With hybrid DFT (HSE06), we obtain for an O vacancy with added H and F near the a-HfO2/a-InGaZnO4 interface (5.7 Å from interface 1 on the amorphous HfO2 side) (remark: one site in one model; a lower structure may be missing; not checked against measurements) a passivation energy relative to free H and F atoms (positive for binding), charge state +2 unchanged of 7.66 eV, a binding energy of H and F relative to the free atoms (positive = bound), Fermi energy at the VBM of amorphous InGaZnO4 of 7.66 eV, a dissociation energy into a free H atom plus a free F atom, Fermi level at midgap of amorphous InGaZnO4 of 7.66 eV and an E_b relative to isolated H and F atoms, one each (E_b > 0 if bound), E_F at the conduction band minimum of a-InGaZnO4 of 7.66 eV.